Computed values

the reaction Ru(EtCp)2* + H* → Ru(EtCp)* + EtCpH* on Ru(0001) precovered with 5.0 H per nm², 1.59 nm² cell, EtCpH: 1-ethylcyclopentadiene / harmonic transition-state theory on optB88-vdW//rev-vdW-DF2 (remark: the same calculation in rev-vdW-DF2 missed its lab check on clean surfaces' barriers; the search may have missed a lower arrangement of the layer; only an estimate, as no saddle converged; may be too fast, as any rise to the separated fragments isn't counted) / base-10 logarithm of the per-site forward rate constant in s⁻¹ at 200 °C and unit coverages -7.8 / base-10 logarithm of the per-site forward rate constant in s⁻¹ at 300 °C and unit coverages -4.3 / base-10 logarithm of the per-site forward rate constant in s⁻¹ at 400 °C and unit coverages -1.8
loss of one O atom from adsorbed HCO to the Mo(321) surface, leaving CH* and O* / harmonic transition-state theory on rev-vdW-DF2 (remark: this method missed its lab check on barriers) / decadic logarithm of the forward rate coefficient in s⁻¹ at 200 °C 10.9 / decadic logarithm of the forward rate coefficient in s⁻¹ at 300 °C 11.3 / decadic logarithm of the forward rate coefficient in s⁻¹ at 400 °C 11.5 / log₁₀(k_−1/s⁻¹), reverse step, per site with θ = 1 for each reacting adsorbate, T = 300 °C -3.3